First-principles data

cubic Ni17Ti6Si7 in #225 was studied in r²SCAN, where its volume per atom equals 11.6 A^3/atom. cubic Ni3Cd2TeO8 in #212 (temperature: 300) was studied in Boltzmann equation in PET-OMat, on a structure that the potential relaxed and DFT didn't (remark: without scattering by spins), where its κL along b at 300 K (BTE, MLIP) equals 5.66 W/m·K and its c-axis κ_lat at 300 K from Boltzmann transport with a machine-learned force field equals 5.66 W/m·K. orthorhombic V3Nb5Ba2O12 in #65 was studied in r²SCAN, where its total magnetic moment per atom equals 0.00 μB per atom. cubic Y3Sb5O12 in #217 was studied in r²SCAN, where its density equals 5.65 g/cm3, its energy above the convex hull of competing phases equals -42 meV per atom and its E_coh per atom equals 5.37 eV atom⁻¹. monoclinic NbCu2CsTe4 in #5 (temperature: 300, bands: hse06, carriers: electrons, doping: 19) was studied in strained cells' levels (r2SCAN, without spin-orbit coupling), where its deformation potential constant E1 for electrons equals 0.5 eV. As measured, Bi2O3 (P21/c) has a formation enthalpy of -573.9 kJ/mol. orthorhombic bismuth oxide (Bi2O3) in #36 was studied in HSE06, where its formation energy from the elements equals -1.02 eV atom⁻¹. Within r2SCAN+U, monoclinic VPt2O6 in #12 is found to have a volume per atom of 11.0 A^3/atom. hexagonal Sn3Ir2Rh in #194 was studied in r²SCAN, where its volume per atom equals 19.3 A^3/atom. Within r2SCAN+rVV10, Ga7GeAs3S4 in Pm is found to have a shear modulus of 38 GPa and a Young modulus of 93 GPa. Within r2SCAN+rVV10, NaGaGeSi2As2 in R3m is found to have a volume per atom of 23.1 A^3/atom. Within r2SCANh, Sr3W2O9 in C2/c is found to have a static dielectric constant ε0 of 44.0. Within r²SCAN, rhombohedral TiMgSc2B4N2 in #160 is found to have a total magnetic moment per atom of 0.00 μB per atom. Within r2SCAN+rVV10, trigonal Mo2SiS6 in #164 (temperature: 300) is found to have an isotropic average of the lattice thermal conductivity tensor at 300 K without isotopic disorder (phonon Boltzmann equation, r2SCAN meta-GGA) of 58.76 W/m·K, a 4-phonon to total scattering rate ratio for heat-carrying modes (phonon BTE, r2SCAN, 300 K) of 2.0 % and a phonon mean free path at 50% cumulative lattice thermal conductivity at 300 K (BTE, r2SCAN) of 124.3 nm. Within r²SCAN, the (100) surface of MgHf3CN3 in Pm-3m is found to have a γ_surf of 1.63 J m⁻². half-Heusler TiFeTe was studied in r²SCAN, where its shear modulus equals 83 GPa and its Young modulus equals 212 GPa. Within r²SCAN, triclinic RuY4Ge8 in #2 is found to have a compression modulus of 90 GPa.